First-principles data

formula & system & functional & remark & result \\
\hline
interstitial hydrogen near the interface between amorphous Al$_{2}$O$_{3}$ and the underlying amorphous SiO$_{2}$ & 3.6 Å inside a-SiO$_{2}$ from interface 1, coordinated by 1 O (q = +1) or 1 Si (q = -1) & HSE06 & one site in one model; its depth differs with its charge; this method missed its lab check & Fermi level above the amorphous Al$_{2}$O$_{3}$ VBM at which charge states +1 and -1 have equal formation energy 3.87 eV; E$_{CBM}$(a-Al$_{2}$O$_{3}$) − ε(+1/-1) 1.57 eV; Fermi level above the amorphous SiO$_{2}$ VBM at which charge states +1 and -1 have equal formation energy 4.38 eV; E$_{CBM}$(a-SiO$_{2}$) − ε(+1/-1) 3.09 eV \\
an O vacancy near the interface of orthorhombic Hf0.5Zr0.5O2(100) on amorphous Al2O3 & 2.1 Å into the orthorhombic Hf0.5Zr0.5O2 from interface 2, at a site bonded to 1 Hf + 2 Zr & HSE06 & one site in one model; a metastable level; this method missed its lab check & Fermi level above the amorphous Al$_{2}$O$_{3}$ VBM at which charge states -1 and -2 have equal formation energy 4.53 eV; E$_{CBM}$(a-Al$_{2}$O$_{3}$) − ε(-1/-2) 0.91 eV \\
interstitial hydrogen near the 4H-SiC(0001)/Al$_{2}$O$_{3}$ interface & 2.4 Å past interface 2 into amorphous Al$_{2}$O$_{3}$ on the 4H-SiC(000$\bar{1}$) C face, bonds to 1 O when charged +1, to 2 Al when charged -1 & HSE06 & one site in one model; one charge is only metastable; the H stays a proton, with its electrons on the stack's own atoms; its depth differs with its charge; this method missed its lab check & Fermi level above the amorphous Al$_{2}$O$_{3}$ VBM at which charge states 0 and -1 have equal formation energy 1.90 eV; E$_{CBM}$(a-Al$_{2}$O$_{3}$) − ε(0/-1) 3.54 eV \\
H interstitial near the a-Al$_{2}$O$_{3}$/β-Ga$_{2}$O$_{3}$($\bar{2}$01) interface & 0.2 Å into the β-Ga2O3 from interface 1, bonded to 1 O at charge +1, bonded to 3 Al at charge -1 & HSE06 & one site in one model; one charge is only metastable; includes a wider rearrangement of the stack; not converged with the cell's size; this method missed its lab check & Fermi level above the amorphous Al$_{2}$O$_{3}$ VBM at which charge states +1 and -1 have equal formation energy 3.62 eV; E$_{CBM}$(a-Al$_{2}$O$_{3}$) − ε(+1/-1) 1.82 eV \\
Ga-on-As substitution close to the Al$_{2}$O$_{3}$/In$_{0.5}$Ga$_{0.5}$As(001) interface, In$_{0.5}$Ga$_{0.5}$As cation-terminated & 0.7 Å deep in In$_{0.5}$Ga$_{0.5}$As from its bottom cation-terminated (001) interface with Al$_{2}$O$_{3}$ (interface 2), site with 2 Ga and 2 In nearest neighbors & HSE06 & one site in one model; one charge is only metastable; includes a wider rearrangement of the stack; not converged with the cell's size; its depth differs with its charge; this method missed its lab check & Fermi level above the amorphous Al$_{2}$O$_{3}$ VBM at which charge states 0 and -2 have equal formation energy 2.83 eV; E$_{CBM}$(a-Al$_{2}$O$_{3}$) − ε(0/-2) 2.60 eV \\